formula, symmetry, system, method, DOS near EF (about ±0.4 eV) [states/eV per atom]
C₂TaTi, "R-3m, No. 166", "neutral antisite Ti on the Ta sublattice (Ti_Ta), 28-atom simulation cell", AM05, 0.283
C₅Ta₂Zr₃, "R-3m, No. 166", "N on the C site (N_C) (site 3 of 3), doped with 5% nitrogen", GGA-PBE, 0.273